Computed values

## Mn3HgSTe3 in P3m1
PBEsol results
volume: 28.7 Å³ per atom